When a (110) slab of Ti2Pd2GaBi (I-42d, tetragonal) (film 6.5 angstroms in thickness) is calculated with PBEsol, the work function is 4.19 eV. We ran optB88-vdW on a sheet of Ta2S and found that its work function is 4.14 eV.